Calculated properties

- indium gallium aluminum nitride In2GaAlN4 (space group P3m1): hybrid DFT (HSE06) calculated band gap 1.61 eV
- intermetallic NbPtCu4 (space group F-43m), ε_biax = -1.6% in the (110) plane: DFT-PBEsol volume 12.5 Å³ per atom